FePdPtTiO6 (Cccm)
functional: r2SCAN+U
net moment: 0.00 μB per atom

ordered HgAs1.5P0.5 (P2_1)
functional: r2SCAN
net moment: 0.00 μB per atom

Cr3N (C2221)
functional: r2SCAN
net moment: 0.00 μB per atom

Ti2NbWC4 (P6_3/mmc)
functional: r2SCAN
net moment: 0.00 μB per atom

Ra2SrMoO6 (I4/m)
functional: r2SCAN+U
net moment: 0.00 μB per atom

Na2BiNi2V3O12 (I4_1/acd)
functional: r2SCAN+U
remark: the magnetic order is undecided
net moment: 0.00 μB per atom

Si2C3H6 (Fd-3m)
functional: HSE06
net moment: 0.00 μB per atom

In2Ga2GeSiAs4 (Imm2)
functional: r2SCAN+rVV10
net moment: 0.00 μB per atom

Cs2CdSn (Cmcm)
functional: r2SCAN+rVV10
net moment: 0.00 μB per atom

Bi6SeO12 (R-3)
functional: r2SCAN
net moment: 0.00 μB per atom

Cu2CdTiSe4 (I-42m)
functional: HSE06
net moment: 0.00 μB per atom

Mn3ClF5 (Cm)
functional: r2SCANh
net moment: 0.56 μB per atom

Ta3Nb3O10F8 (Cm)
functional: r2SCAN
net moment: 0.00 μB per atom

MoO3 (Amm2)
functional: r2SCAN+rVV10
net moment: 0.00 μB per atom

Mn4AsTe2 (I4/mmm)
functional: r2SCAN
net moment: 0.00 μB per atom

GaSiO2N (C2/m)
functional: r2SCAN
net moment: 0.00 μB per atom

Cs2PtTe2 (Immm)
functional: r2SCAN+rVV10
net moment: 0.00 μB per atom

WMo2S6 (Cmcm)
functional: HSE06+D3
net moment: 0.00 μB per atom

Mo4Si2P7 (R3m)
functional: optB88-vdW
net moment: 0.00 μB per atom

Sc8MgRu12Sn3 (I4/mmm)
functional: r2SCAN
net moment: 0.00 μB per atom

Co2MnGe (Fm-3m)
functional: r2SCAN
net moment: 1.25 μB per atom
observed: saturation moment per atom 1.28 μB (L21, spontaneous magnetisation at 4.2 or 5 K)

RbAsP2O7 (P-1)
functional: r2SCAN
net moment: 0.00 μB per atom

BaMn2Sn2 (I4/mmm)
functional: r2SCAN
net moment: 0.00 μB per atom

Cs3CuO3 (C2/m)
functional: r2SCAN+U
net moment: 0.00 μB per atom

Cs4SCl2 (Cmmm)
functional: r2SCAN+rVV10
net moment: 0.00 μB per atom

Hg2SiP2S (I-4m2)
functional: r2SCAN
net moment: 0.00 μB per atom

PbTi2SnW2O12 (P1)
functional: r2SCAN
net moment: 0.00 μB per atom

Mn3TaO8 (Cmmm)
functional: HSE06
net moment: 0.00 μB per atom

Fe2PtO5 (C2/c)
functional: r2SCAN+U
net moment: 0.00 μB per atom

beta-hafnium oxyphosphate
functional: r2SCAN
net moment: 0.00 μB per atom

CuNiF6 (P-1)
functional: r2SCAN+U
net moment: 0.12 μB per atom

Mn2BeB (Amm2)
functional: r2SCAN
net moment: 1.19 μB per atom